Computed values

Compound & Method & Remark & Result \\
\hline
gas-phase ligand exchange SiH3N(CH3)2 + AlH(CH3)2 → SiH4 + Al(N(CH3)2)(CH3)2 & ωB97X-D3(BJ) & - & d(Si–H) of the new bond in the first product 1.48 angstrom; MBO of the newly formed Si–H bond in product 1 0.96; Si Hirshfeld charge (first product) 0.29 e; Al-N distance (new bond, second product) 1.78 angstrom; Mayer bond order of the second product's new aluminum–nitrogen bond 1.14; partial atomic charge of aluminum in the second product (Hirshfeld method) 0.57 e \\
O on Cl's site in free-standing monolayer ZrNCl (β) & hybrid DFT (HSE06) & such sites, shapes and spins missed their lab check & net spin polarization N_↑ − N_↓ in the +2 charge state 1 μ_B; O–Zr bond length to the nearest neighbor (q = +2) 2.01 angstrom; Bader charge of the O atom in charge state +2 -1.32 e; net spin polarization N_↑ − N_↓ in the +1 charge state 0.0 μ_B; O–Zr bond length to the nearest neighbor (q = +1) 2.03 angstrom; Bader charge of the O atom in charge state +1 -1.33 e \\